Simulation summary

cubic RuTaSb in F-43m, #216, ruthenium monovacancy (V_Ru), defect formation energy minimized over growth conditions by r2SCAN with HSE06 band edges -> defect formation energy at mid-gap 2.37 eV
trigonal Sc10Ge6C in P-31m, #162, (10-11) surface, terminated by Sc over Ge by DFT (r2SCAN) -> perpendicular relaxation of the outermost scandium atoms away from the slab's central plane -0.20 Å
carlfriesite (CaTe3O8), substitutional fluorine on the oxygen site (F_O), Wyckoff site 8f, x = 0.1, y = 0.24, z = 0.12, optimal growth conditions for forming this defect by r2SCAN with HSE06 band edges -> formation energy at the VBM for charge state +1 -1.39 eV, formation energy at the VBM for charge state 0 1.30 eV, formation energy at the VBM for charge state -1 3.17 eV
Sc0.5Bi0.5VO4 in I4_1/amd, #141, randomly substituted solid solution by DFT (r2SCAN) -> enthalpy of formation -2.60 eV atom⁻¹
rhombohedral PdZnF6 in R-3, #148, (10-11) surface, terminated by half a plane of Zn over F, from the bulk band edges by hybrid DFT (HSE06) -> IP 11.27 eV
Ba3Ti3O6(BO3)2 in P-62m, neutral Ba vacancy, Ba-rich by DFT (r2SCAN) -> formation energy E_f 9.05 eV
tetragonal SnMg2SiAs4 in I-4, #82, tin-on-magnesium antisite (Sn_Mg), position 2a, x/a = 0, y/b = 0, z/c = 0 by r2SCAN+rVV10 with HSE06 band edges -> number of unpaired electrons in the +2 charge state 0.00, number of unpaired electrons in the +1 charge state 1, number of unpaired electrons in the 0 charge state 0.00, number of unpaired electrons in the -2 charge state 0.00
kyanite-type Al2GeO5, oxygen self-interstitial (O_i) by r2SCAN with HSE06 band edges -> number of unpaired electrons in the +2 charge state 2, number of unpaired electrons in the +1 charge state 1, number of unpaired electrons in the 0 charge state 0.00, number of unpaired electrons in the -2 charge state 0.00
MgP2O6 in C2/c, C on O's site, site 8f at 0.08 0.11 0.15 by r2SCAN with HSE06 band edges -> charge-state transition level (-/2-) referenced to the VBM 5.71 eV, charge-state transition level (-/2-) under the CBM 2.03 eV
orthorhombic Al5Fe6Nb in Immm, #71, (011) surface, terminated by Al over Fe, Al and Fe and, on the other side, terminated by Fe over Al, Fe and Nb by DFT (r2SCAN) -> averaged surface energy E_surf 2.26 J/m^2, tensile surface stress averaged over both faces and all in-plane directions 1.5 N/m
cubic Ga8SbAs7 in F-43m, #216, (110) surface, terminated by Ga4SbAs3 over Ga4As4, from the bulk band edges by DFT (r2SCAN) -> electron affinity 4.43 eV
triclinic Al2MgCa2Si3O12 in P-1, #2, (010) surface, terminated by 2 O over MgAlO2, from the bulk band edges by DFT (r2SCAN) -> electron affinity 1.80 eV
orthorhombic MnK2S2 in Ibam, #72, (010) surface, terminated by K over S, from the bulk band edges by r2SCAN+rVV10 -> electron affinity 0.48 eV
low quartz (SiO2), pair made of substitutional carbon on the oxygen site and interstitial potassium (C_O–K_i) by hybrid DFT (HSE06) (remark: C_O–K_i(+2) may not be converged) -> charge-state transition level (2+/+) referenced to the VBM 1.67 eV, charge-state transition level (2+/+) under the CBM 6.11 eV
cubic BiNiLa in F-43m, #216, (110) surface, terminated by BiNiLa over BiNiLa, from the bulk band edges by DFT (r2SCAN) -> IP 3.47 eV
Pb2B2O5 in P1, interstitial H, in the growth that favours it most by r2SCAN with HSE06 band edges -> formation energy at the VBM for charge state +1 -1.55 eV, formation energy at the VBM for charge state -1 4.17 eV